Computed values

Q: What does DFT-HSE06 give for Ti on Ga's site with added H near the interface of amorphous Al2O3 on β-Ga2O3(-201) (2.3 Å into the β-Ga2O3 from interface 1) (remark: one site in one model; its depth differs with its charge; this method missed its lab check)?
A: The Fermi-contact term A_iso for Ti-47, atom of highest spin density, q = +1 is 32.6 MHz.